Simulation summary

| formula | system | method | remark | ¹¹⁵In Fermi contact hyperfine coupling [MHz] | smallest-magnitude eigenvalue of the In-115 hyperfine matrix [MHz] | principal ¹¹⁵In hyperfine coupling constant of intermediate magnitude [MHz] | principal hyperfine parameter Aii of ¹¹⁵In (largest in magnitude) [MHz] |
|---|---|---|---|---|---|---|---|
| InGaZnO₄ in a low-density amorphous state at 5.24 g/cm³ | In atom (neighbours O at 2.12, 2.13, 2.14, 2.17 and 2.20 Å; nearest metal Zn at 3.12 Å; 5.33 Å from the defect) at an O vacancy (charge +1; the missing O was bonded to 1 Ga and 2 Zn; nearest metals Ga at 1.9 Å, Zn at 2.3 Å, Zn at 2.3 Å, Zn at 3.1 Å and In at 3.7 Å) | LAK on r2SCAN geometries | not checked against measurements; a learned potential made the glass; the isotropic part lacks core polarization; this form is never the stable one in HSE06 | 129 | 127 | 127 | 133 |
| amorphous indium zinc oxide with an atomic In:Zn ratio of 1:2 | In atom (neighbours O at 2.11, 2.14, 2.14, 2.17 and 2.27 Å; H at 2.18 Å; nearest metal Zn at 3.03 Å; 2.18 Å from the defect) at interstitial H (charge 0; as H on metal; nearest metals Zn at 1.7 Å, In at 2.2 Å, Zn at 2.3 Å, Zn at 2.7 Å and In at 3.2 Å) | r2SCAN | a learned potential made the glass; the structure isn't a minimum in HSE06; this method's Ga and In couplings were 30 to 70% too small in two measured radicals; the isotropic part lacks core polarization; this form is never the stable one in HSE06 | -152 | -145 | -154 | -156 |
| amorphous In-Ga-Zn oxide (In:Ga:Zn = 1:1:2) | In atom (neighbours O at 2.01, 2.10, 2.21, 2.23 and 2.28 Å; nearest metal Zn at 3.01 Å; 2.24 Å from the defect) at an O vacancy (charge +1; the missing O was bonded to 1 In, 1 Ga and 2 Zn; nearest metals Zn at 1.9 Å, Zn at 1.9 Å, In at 2.2 Å, Ga at 2.9 Å and Ga at 3.6 Å) | r2SCAN | not checked against measurements; a learned potential made the glass; it may ionize in a larger cell; this method's Ga and In couplings were 30 to 70% too small in two measured radicals; the isotropic part lacks core polarization; this form is never the stable one in HSE06 | 185 | 165 | 171 | 218 |